Calculated properties

## CdHg5S2Se4 in P1
r²SCAN results
cell volume per atom: 28 Å^3/atom